Compound & Space group & Case & Theory & Remark & Result \\
\hline
Hg$_3$PbS$_2$Se$_2$ & Pmm2, no. 25 & Amm2 order & DFT-HSE06 & - & average volume per atom 30.1 Å^3/atom \\
yttrium orthoferrite & P4mm, no. 99 & - & PBEsol+DMFT & not the ground state & largest long-lived d-shell local moment in the paramagnetic state 4.657 μB; largest equal-time local magnetic moment of any d shell 4.688 μB \\
CaO$_6$PPd & P312, no. 149 & -3.6% biaxial strain in the (0001) plane & TM & doubtful: the average over energy may be far from the value at the Fermi level itself, and can even change the other way & near-Fermi-level density of states (DOS, window half-width ≈ 0.2 eV) 0.671 states/eV per atom \\
Mg$_3$Se$_2$Te$_4$Zn$_3$ & Cm, no. 8 & on the lattice of Cd3Mg3Se2Te4 & DFT-PBEsol & - & electron effective mass m* 0.11 mₑ \\